Computed values

Task: estimate the r2SCAN result for a Cl–F defect pair (Cl_O–F_i) in baddeleyite (ZrO2) (charge +2, on the O site with 3 Zr at 2.05 to 2.16 Å, atom: Zr with 6 O at 2.04 to 2.38 Å, 1 F at 2.38 Å and 1 Cl at 2.47 Å, 2.4 Å from the defect).
Answer: Zr Bader charge q (ground state) 2.62 e and Δq_Bader(Zr) relative to the pristine bulk -0.04 e

Task: estimate the r2SCAN result for C on O's site next to F on O's site in HfZrO4 (Pc) (polar orthorhombic phase, Hf and Zr in alternate (001) planes, charge +1, on the O site with 2 Zr at 2.04 to 2.16 Å and 1 Hf at 2.13 Å and the O site with 2 Hf at 2.04 to 2.13 Å and 1 Zr at 2.17 Å, atom: Zr with 5 O at 2.06 to 2.14 Å, 1 C at 2.15 Å and 1 F at 2.46 Å, 2.2 Å from the defect).
Answer: Zr Bader charge q (ground state) 2.51 e and Δq_Bader(Zr) relative to the pristine bulk -0.16 e